Compound & Space group & Case & Theory & Remark & Result \\
\hline
Y3Pd13Sb2 & P4/mmm & H in an interstitial position & r2SCAN & - & E_b of one added H atom 0.14 eV; partial atomic volume of a single added H atom 2.5 Å3; change in total cell magnetisation on addition of one hydrogen atom 0.00 Bohr magnetons \\
Ca2YPt & P21/c & H in an interstitial position & r2SCAN & - & E_b of one added H atom 0.88 eV; partial atomic volume of a single added H atom -17.3 Å3; change in total cell magnetisation on addition of one hydrogen atom 0.00 Bohr magnetons \\
OsIr3Al4 & I4/mmm & H in an interstitial position & r2SCAN & - & E_b of one added H atom -1.07 eV; partial atomic volume of a single added H atom 3.5 Å3; change in total cell magnetisation on addition of one hydrogen atom 0.00 Bohr magnetons \\
Co2AlSi2 & P-3m1 & interstitial H & BEEF-vdW & - & E_b of one added H atom -0.83 eV; partial atomic volume of a single added H atom 2.5 Å3; change in total cell magnetisation on addition of one hydrogen atom 0.00 Bohr magnetons \\
Pd9B & P-31m & H in an interstitial position & r2SCAN & - & E_b of one added H atom 0.31 eV; partial atomic volume of a single added H atom 3.7 Å3 \\
DyRu2Si2 & I4/mmm & H in an interstitial position & r2SCAN & 4f moments left out & E_b of one added H atom -0.08 eV; partial atomic volume of a single added H atom 1.9 Å3; change in total cell magnetisation on addition of one hydrogen atom 0.00 Bohr magnetons \\
NdPt2B2C & I4/mmm & H in an interstitial position & r2SCAN & 4f moments left out & E_b of one added H atom -1.15 eV; partial atomic volume of a single added H atom 2.8 Å3; change in total cell magnetisation on addition of one hydrogen atom 0.00 Bohr magnetons \\
CmNiSi3 & I4mm & H in an interstitial position & r2SCAN & - & E_b of one added H atom -0.93 eV; partial atomic volume of a single added H atom 4.6 Å3; change in total cell magnetisation on addition of one hydrogen atom 0.03 Bohr magnetons \\